Task: estimate the PBE result for CuAu-ordered AsGa2Sb (No. 115) (biaxially strained by -1.6% in the (110) plane).
Answer: calculated electronic band gap 0.00 eV
When unstrained GaAs0.5Sb0.5 (alloy, F-43m) is measured, the band gap is 0.81 eV.

Q: What does HSEsol give for Mg2ZrSiO6 (Pmm2) (on the lattice of Mg2ZrTiO6)?
A: The calculated electronic band gap is 4.09 eV.

Q: What does AM05 give for Be (No. 194) (biaxially strained by -0.8% in the (0001) plane)?
A: The calculated electronic band gap is 0.00 eV.
In experiments on unstrained Be (P63/mmc), the band gap is 0 eV (a metal, no gap).

Task: estimate the PBE result for scheelite-type HfO4Si (No. 88) (remark: doubtful).
Answer: calculated electronic band gap 4.85 eV
Experimentally, HfO4Si (amorphous) has a band gap of 6.0 eV.

Q: What does HSE06@PBE give for GeSi2O6 (C222) (+1.6% biaxial strain in the (001) plane, other dimensions held)?
A: The calculated electronic band gap is 6.40 eV.

Task: estimate the PBEsol result for GeO8Si3 (No. 47) (+2.4% (001) biaxial strain, out-of-plane dimension fixed).
Answer: calculated electronic band gap 3.20 eV

Task: estimate the HSE03 result for a sheet of SbScSeTe2.
Answer: calculated electronic band gap 1.16 eV

Task: estimate the HSE06 result for AsCs3 (No. 225).
Answer: calculated electronic band gap 1.27 eV